formula	system	functional	remark	A_iso(¹⁷⁷Hf) [MHz]	dipolar ¹⁷⁷Hf hyperfine coupling constant T (A∥ = a_iso + 2T) [MHz]
baddeleyite-type HfO₂	Mo_Hf, charge -1, spin 3/2, about C1 symmetry, nucleus: Hf with 7 O at 2.03 to 2.24 Å, 3.35 Å from the atom with the most spin	r2SCAN on HSE06 geometries	hardly checked against measurements for such a metal; the isotropic part lacks core polarization	4.58	-0.19